Calculated properties

Task: estimate the DFT-PBEsol result for Si3C (C2/m) (-1.5% biaxial strain in the (001) plane).
Answer: lowest optical phonon at the zone centre (negative if imaginary) -59.12 cm⁻¹

Q: What does DFT (r2SCAN) give for Mg4S2SeTe (I-42m)?
A: The lowest optical phonon at the zone centre (negative if imaginary) is 93.44 cm⁻¹.